Calculated properties

orthorhombic NaHoTi2O6 in Pmn21 by PBEsol (remark: 4f moments left out) -> magnetic moment per atom 0.0 μB per atom
triclinic In3Sn4P3S4 in P1 by r2SCAN -> volumetric mass density 4.83 g cm⁻³, decomposition energy ΔE_d (compound minus competing phases) 47 meV per atom, cohesive energy (E_coh) 3.41 eV/atom